the reaction MoO(Cp)* → Mo(Cp)* + O* on Mo(111) was studied in RPBE//rev-vdW-DF2, where its forward barrier Ea,fwd, referenced to the adsorbed reactant equals 0.35 eV.
Within optB88-vdW//rev-vdW-DF2, splitting of Ti(HI)(NH)* into Ti(NH)* + HI* on the mixed nitrogen/titanium-terminated TiN(100) surface (remark: the same calculation in rev-vdW-DF2 missed its lab check; the top lies below the separated reactants or products) is found to have a forward barrier Ea,fwd, referenced to the adsorbed reactant of 0.42 eV.
the reaction CHCHCCHO* → CHCHCCO* + H* on Ru(10-15) was studied in r²SCAN+rVV10//rev-vdW-DF2 (remark: the same calculation in rev-vdW-DF2 missed its lab check), where its forward barrier Ea,fwd, referenced to the adsorbed reactant equals 0.73 eV.
the reaction IrO(hfac)* → Ir(hfac)* + O* on Ir(211) (hfac: hexafluoroacetylacetonate) was studied in RPBE//rev-vdW-DF2, where its forward barrier Ea,fwd, referenced to the adsorbed reactant equals 0.77 eV.
Within RPBE//rev-vdW-DF2, loss of one H atom from adsorbed CH₃C(CH₃)N to the surface, forming CH₃C(CH₂)N* and H*, on Al-terminated Al₃Ta(110) is found to have a forward barrier Ea,fwd, referenced to the adsorbed reactant of 1.47 eV.
the reaction SiI3N(C(CH3)(NCH3))(CH3)* → Me-amd* + SiI3* on Si-terminated NiSi2(111) (Me-amd: N,N'-dimethylacetamidinate) was studied in rev-vdW-DF2 (remark: this method missed its lab check; a lower, chelated state may have been missed; only an estimate, as no saddle converged), where its forward barrier Ea,fwd, referenced to the adsorbed reactant equals 0.01 eV.
Within RPBE//rev-vdW-DF2, the reaction CH2NH* → CH2N* + H* on Si-terminated tetragonal MoSi2(112) is found to have a forward barrier Ea,fwd, referenced to the adsorbed reactant of 1.38 eV and an apparent activation energy relative to the gas-phase reactant of 0.26 eV.
Within optB88-vdW//rev-vdW-DF2, the reaction Al(Me-amd)(CH3)* → Al(Me-amd)* + CH3* on Al-terminated θ-CuAl2(001) (Me-amd: N,N'-dimethylacetamidinate) (remark: the same calculation in rev-vdW-DF2 missed its lab check; the barrier may be too low, as DFT didn't follow the whole path) is found to have a forward barrier Ea,fwd, referenced to the adsorbed reactant of 1.34 eV.
the decomposition of surface-bound HCOOH to surface-bound HCOO and H on Rh(111) with 6.0 coadsorbed Cl atoms per nm² (A = 1.01 nm²) was studied in RPBE//rev-vdW-DF2 (remark: the reactant is unbound in this method, so this means little), where its forward barrier Ea,fwd, referenced to the adsorbed reactant equals 0.65 eV.
Within optB88-vdW//rev-vdW-DF2, the surface reaction SiH₄* → SiH₃* + H* on the silicon-terminated (111) face of C54-phase TiSi₂ at an initial CH₃CH(CH₃)O coverage of 4.4 per nm² (A = 1.36 nm²) (remark: the same calculation in rev-vdW-DF2 missed its lab check on clean surfaces' barriers; the surface itself rearranges; the layer rearranges into a lower form than its reference; an adsorbed state may be short-lived; it may split as it lands; the layer has a lower arrangement that the search missed; counts from the reactant's rearranged layer; the top may be too high, as its layer is in a higher form than the reactant's; the search may have missed a lower arrangement of the layer) is found to have a forward barrier Ea,fwd, referenced to the adsorbed reactant of 0.89 eV.
Within RPBE//rev-vdW-DF2, the surface reaction HN(CH₃)₂_ads → N(CH₃)₂_ads + H_ads on Al₃Sc(111), Al/Sc termination is found to have a forward barrier Ea,fwd, referenced to the adsorbed reactant of 1.18 eV and an apparent activation energy relative to the gas-phase reactant of 0.69 eV.
Within rev-vdW-DF2, SiH₂F* → SiHF* + H* on W(110) (remark: this method missed its lab check) is found to have a forward barrier Ea,fwd, referenced to the adsorbed reactant of 0.04 eV.
decomposition of adsorbed CCN to adsorbed CN and adsorbed atomic carbon on Co/Si-terminated CoSi(100) was studied in RPBE//rev-vdW-DF2, where its forward barrier Ea,fwd, referenced to the adsorbed reactant equals 1.62 eV.
the reaction TiCpCl3* → TiCpCl2* + Cl* on Al-terminated Al3Ti(110) was studied in r²SCAN+rVV10//rev-vdW-DF2 (remark: the same calculation in rev-vdW-DF2 missed its lab check; may include the slab's own magnetism), where its forward barrier Ea,fwd, referenced to the adsorbed reactant equals 0.40 eV and its apparent activation energy relative to the gas-phase reactant equals -0.72 eV.
the surface reaction CH₃C(CH₂)NH₂_ads → CH₃C(CH₂)NH_ads + H_ads on NiSi(111), Ni/Si termination was studied in RPBE//rev-vdW-DF2, where its forward barrier Ea,fwd, referenced to the adsorbed reactant equals 1.29 eV and its apparent activation energy relative to the gas-phase reactant equals 0.11 eV.
the reaction Al(N(CH3)2)(Me-amd)* → Al(N(CH3)2)* + Me-amd* on Al/Rh-terminated RhAl(110) (Me-amd: N,N'-dimethylacetamidinate) was studied in RPBE//rev-vdW-DF2, where its forward barrier Ea,fwd, referenced to the adsorbed reactant equals 1.28 eV.